[SOGGA11] Y4In2O in P21/m (remark: doubtful: it includes the strain energy of another functional's geometry): formation energy = -1.16 eV per atom
[AM05] MgZnMo2P4 in P-3m1: formation energy = -0.45 eV per atom
[DFT-r2SCAN] Ti3VO8 in Immm: formation energy = -3.13 eV per atom
[TM] Ni3Mg in I4/mmm (remark: doubtful: it includes the strain energy of another functional's geometry): formation energy = 0.01 eV per atom
[DFT-PBEsol] LaCuNiGe2 in I-4m2: formation energy = -0.66 eV per atom
[DFT-r2SCAN] Ag3PtGa3Ge2 in P-62m: formation energy = 0.04 eV per atom
[MS0] MgBePb2P4 in I-4: formation energy = -0.12 eV per atom
[DFT-PBEsol] ordered Nb0.375Ta0.625 in P4/mmm: formation energy = 0.00 eV per atom
[DFT (LDA)] Cu2Sb2O2SSe in P4mm: formation energy = -0.75 eV per atom
[RPA@r2SCAN] VPt3Zn2 in P4/mmm (remark: doubtful: it includes the strain energy of another functional's geometry): formation energy = -0.63 eV per atom
[DFT-HSE06] WRu6Ti5 in Cmmm: formation energy = -0.79 eV per atom
[DFT-r2SCAN] LaIr2Ga2 in P4/nmm: formation energy = -0.82 eV per atom
[DFT-r2SCAN] WCu2Zn in P4/mmm: formation energy = 0.13 eV per atom
[rev-vdW-DF2] GeO in Pmma: formation energy = -1.07 eV per atom [experiment: GeO (amorphous): formation enthalpy = -60.8 kcal/mol, or -1.32 eV/atom (Knudsen mass spectrometry)]
[PET-OMat-S (machine-learned potential)] CaScMg4Cu4 in P-1: formation energy = -0.07 eV per atom
[PET-OMat-S (machine-learned potential)] Co2Pd2Mn in I4mm: formation energy = -0.04 eV per atom